Computed values

Calculations on tantalum monoxide (space group P4/nmm, no. 129) (on the lattice of VO) with PBEsol yield a calculated band gap of 0.00 eV.
With optB88-vdW, we obtain for Zr6Ta3Ir2Rh (space group Cmmm, no. 65) a calculated band gap of 0.00 eV.
With rVV10, we obtain for SrCaSc2Sb2O2 (space group Pmm2, no. 25) a calculated band gap of 0.00 eV.
With PBEsol+DMFT, we obtain for Al4PtNi (space group Cmmm, no. 65) a calculated band gap of 0.00 eV.
With HSE06, we obtain for PbMg3Se2Te2 (space group Amm2) a calculated band gap of 2.39 eV.
Calculations on PbI2 (space group Cmc21) with HSE06 yield a calculated band gap of 2.94 eV. Measurements on PbI2 (P-3m1) find a band gap of 2.3 eV.
With DSH, we obtain for Al4PAs2Sb (space group P-42m, no. 111) (-1.2% uniaxial strain along [110]) a calculated band gap of 1.29 eV.
With LDA, we obtain for LiK2AlCl6 (space group Fm-3m, no. 225) a calculated band gap of 4.02 eV.
With HSE12s, we obtain for LiCu2SbS4 (space group I-4, no. 82) a calculated band gap of 1.77 eV.
Calculations on silicon dioxide (space group C2, no. 5) (-0.8% biaxial strain in the (010) plane) with PBEsol yield a calculated band gap of 5.70 eV. In experiments on unstrained SiO2 (amorphous, fused silica), the band gap is 9.0 eV (298 K).
With TASK, we obtain for Ag4Al4S5O3 (space group P1, no. 1) a calculated band gap of 2.16 eV.
Calculations on CsI2 (space group C2/m, no. 12) (+4.5% shear strain between [010] and [100]) with LDA yield a calculated band gap of 1.48 eV.
With HISS+SOC, we obtain for Na2CaHfTe4 (space group P2/m, no. 10) (-2.4% biaxial strain in the (001) plane) a calculated band gap of 0.69 eV.
Calculations on Sr4Zn2SbAsBi2 (space group Cm) with r2SCAN+D3(BJ)-ATM yield a calculated band gap of 0.36 eV.
Calculations on Sr3CaCl4Br4 (space group Cm, no. 8) with optB88-vdW yield a calculated band gap of 4.77 eV.
With vdW-DF-C09, we obtain for ordered Sc0.75Al0.25N (space group Pm-3m, no. 221) (-0.75% uniaxial strain along [001]) a calculated band gap of 0.29 eV.
Calculations on Sr3Ca3Pt3Ag2Au (space group C2, no. 5) (+2.4% biaxial strain in the (100) plane) with N12 yield a calculated band gap of 0.00 eV.
With HSE06, we obtain for MgTaIr2 (space group P4/mmm, no. 123) a calculated band gap of 0.00 eV.
With HSE06, we obtain for Cd3Zn2S3Se2 (space group R3m, no. 160) a calculated band gap of 2.16 eV.
Calculations on ZnIn2 (space group I4/mcm) with HSE12s+SOC yield a calculated band gap of 0.00 eV.
With MN12-SX, we obtain for sulphur (space group Cmme, no. 67) a calculated band gap of 1.29 eV. In experiments on S (Fddd), the band gap is 2.65 eV (direct).
Calculations on MgTiIrGa (space group F-43m, no. 216) with PBEsol yield a calculated band gap of 1.01 eV.
Calculations on ordered Sc0.5Al0.5N (space group R3m, no. 160) (-3% biaxial strain in the (11-20) plane, other dimensions held) with HSE06 yield a calculated band gap of 4.14 eV.
With r2SCAN, we obtain for Ba2MgO2I2 (space group I4/mmm, no. 139) a calculated band gap of 4.07 eV.